Simulation summary

formula & space group & system & theory & crystal volume V at T = 600 K from ab initio MD [Å^3/atom] \\
\hline
Zn$_5$Fe$_7$Ti$_6$ & R-3m & temperature: 600, phases: crystal & r²SCAN & 14.16 \\